Computed values

Within AFQMC, wurtzite CdTe is found to have a cohesive energy of 2.278 eV/atom. In experiments on CdTe (F-43m), the cohesive energy is 96 kcal/mol (four-coordinate structure).

Be2SiCN4 (I212121) was studied in AFQMC, where its cohesive energy equals 5.623 eV/atom.